We ran r2SCAN on PdPtAu in C2/m and found that its enthalpy of formation is 0.0 eV/atom. When Ti3Rh2Au in P4/mmm is calculated with r2SCAN, the wavelength at the reflectance minimum is 440 nm and the reflectivity at the dip is 46 %. When Sc4MgRuGa2 in R-3m is calculated with r2SCAN, the compression modulus is 87 GPa. We ran r2SCAN on CuSn2 in Fm-3m and found that its density of states at the Fermi energy including spin-orbit interaction is 0.36 per eV per atom. When Rh2ZrIn in Fm-3m is calculated with r2SCAN, the In 5p electron count per atom (filled states) is 2.3 and the barycentre of the filled part of the In 5p band referenced to the Fermi energy is -3.59 eV. We ran r2SCAN on La2NiPt3Si4 in P-4m2 and found that its elastic stiffness C11 is 239 GPa, its elastic stiffness C12 is 79.1 GPa, its elastic stiffness C13 is 119 GPa, its elastic stiffness C33 is 213 GPa, its elastic stiffness C44 is 76.0 GPa and its elastic stiffness C66 is 36.3 GPa. When La2ScGe2 in Immm is calculated with r2SCAN, the electric field gradient Vzz at La is -4.34 ×10²¹ V/m², the lanthanum electric field gradient (EFG) asymmetry parameter is 0.05, the modulus of the lanthanum nuclear quadrupole coupling e²Qq/h is 21.6 MHz, the frequency of the uppermost La NQR line is 4.64 MHz, the electric field gradient Vzz at Sc is 3.48 ×10²¹ V/m² and the scandium electric field gradient (EFG) asymmetry parameter is 0.27. When C4H5IN4O2 in P-1 is calculated with r²SCAN+rVV10, the electron effective mass mn* (density of states) is 5.4 m_e, the conduction band effective density of states Nc at 300 K is 3.1e+20 per cm³, the gap to the next-higher conduction band is 0.12 eV, the effective mass of holes is 4.4 m_e, the m*_DOS,h is 7.1 m_e and the effective density of states at the valence band edge at 300 K is 4.8e+20 per cm³.